First-principles data

* amorphous InGaZnO4 of low density (5.24 g/cm³), Zn atom (neighbours O at 1.93, 2.06, 2.18 and 2.30 Å; H at 1.78 Å; nearest metal Zn at 2.82 Å; 1.78 Å from the defect) at an O vacancy holding one H (charge 0; as H on metal; the missing O was bonded to 1 Ga and 2 Zn; nearest metals Ga at 1.8 Å, Zn at 1.9 Å, Zn at 2.1 Å, Zn at 2.8 Å and Zn at 3.8 Å): HSE06 on r2SCAN geometries (remark: a learned potential made the glass; it may ionize in a larger cell; this form is never the stable one in HSE06) s-projected atomic spin population (PAW sphere) 0.012 electrons, p-orbital spin population in the atom's PAW sphere 0.010 electrons, d component of the site-projected spin magnetisation (PAW sphere) 0.005 electrons